With DFT-r2SCAN, we obtain for Ce3AlTiS7 in P63, hexagonal an enthalpy of formation of -2.07 eV atom⁻¹.
With DFT-r2SCAN, we obtain for Fe5CoIr6 in C2/m an enthalpy of formation of -0.14 eV atom⁻¹.
With r2SCAN+rVV10, we obtain for Rb2PbGe2S6 in C2/c an enthalpy of formation of -0.89 eV atom⁻¹.
Calculations on PdSeI2 in P-1, triclinic with r2SCAN+rVV10 yield an enthalpy of formation of -0.21 eV atom⁻¹.
With r2SCAN+rVV10, we obtain for NaCaHoBr6 in P-31c, trigonal an enthalpy of formation of -2.11 eV atom⁻¹.
With DFT-r2SCAN, we obtain for Sc8Co2In in C2/m, monoclinic an enthalpy of formation of -0.16 eV atom⁻¹.
Calculations on YSc2ZrSb2 in I4mm, tetragonal with DFT-r2SCAN yield an enthalpy of formation of -0.85 eV atom⁻¹.
With DFT-r2SCAN, we obtain for CaYRh2Ga in Imm2, orthorhombic an enthalpy of formation of -0.79 eV atom⁻¹.
With r2SCAN+rVV10, we obtain for C6H4Cl8N2P4 in P21/c, monoclinic an enthalpy of formation of -0.39 eV atom⁻¹.
With DFT-r2SCAN, we obtain for ErAgPb in P-62m, hexagonal an enthalpy of formation of -0.46 eV atom⁻¹.
Calculations on Ge5SbTe4 in I4/mmm with r2SCAN+rVV10 yield an enthalpy of formation of 0.03 eV atom⁻¹.
With DFT-r2SCAN, we obtain for Ti6RhSe2 in P-62m an enthalpy of formation of -0.77 eV atom⁻¹.
Calculations on RbInBr6 in P1, triclinic with r2SCAN+rVV10 yield an enthalpy of formation of -0.99 eV atom⁻¹.
With DFT-r2SCAN, we obtain for RbKPdH2 in I4mm, tetragonal an enthalpy of formation of -0.30 eV atom⁻¹.
Calculations on Ti3In5 in Pmmm, orthorhombic with DFT-r2SCAN yield an enthalpy of formation of -0.19 eV atom⁻¹.
With DFT-r2SCAN, we obtain for MoCu4 in I4/mmm an enthalpy of formation of 0.11 eV atom⁻¹.
Calculations on KLiBaCl4 in P21/m with r2SCAN+rVV10 yield an enthalpy of formation of -2.52 eV atom⁻¹.
With r2SCAN+rVV10, we obtain for K3Ag3MgBr8 in R-3m an enthalpy of formation of -1.27 eV atom⁻¹.
With r2SCAN+rVV10, we obtain for Cs2AuCl in Cmcm, orthorhombic an enthalpy of formation of -1.30 eV atom⁻¹.
With r2SCAN+rVV10, we obtain for C4H18Ca2Cl4O8 in P21/c, monoclinic an enthalpy of formation of -1.13 eV atom⁻¹.
With r2SCAN+U, we obtain for CaMnP4O12 in C2/c, monoclinic an enthalpy of formation of -2.62 eV atom⁻¹.
With DFT-r2SCAN, we obtain for Sc5ZrAl6 in Immm, orthorhombic an enthalpy of formation of -0.45 eV atom⁻¹.
Calculations on CuInCl4 in I-4, tetragonal with r2SCAN+rVV10 yield an enthalpy of formation of -1.11 eV atom⁻¹.
Calculations on Th(SO4)2·9H2O in P21/m with r2SCAN+rVV10 yield an enthalpy of formation of -1.43 eV atom⁻¹.
Calculations on TlCu2RuCl8 in P-1, triclinic with r2SCAN+U+rVV10 yield an enthalpy of formation of -0.79 eV atom⁻¹.
Calculations on SrMg3Ag in P21/m with DFT-r2SCAN yield an enthalpy of formation of -0.12 eV atom⁻¹.
Calculations on Y5ZnBi2 in Pnma, orthorhombic with r2SCAN+rVV10 yield an enthalpy of formation of -0.70 eV atom⁻¹.
Calculations on LaBi3S6 in P21/m, monoclinic with r2SCAN+rVV10 yield an enthalpy of formation of -0.98 eV atom⁻¹.
With DFT-r2SCAN, we obtain for SrBiOsO6 in P-31c, trigonal an enthalpy of formation of -1.64 eV atom⁻¹.
Calculations on PaSe2BrCl in P-1 with r2SCAN+rVV10 yield an enthalpy of formation of -1.51 eV atom⁻¹.
Calculations on Ba2Au7Al12 in P-6, hexagonal with DFT-r2SCAN yield an enthalpy of formation of -0.49 eV atom⁻¹.
Calculations on Sc4RhPd2Au in R-3m, rhombohedral with DFT-r2SCAN yield an enthalpy of formation of -0.92 eV atom⁻¹.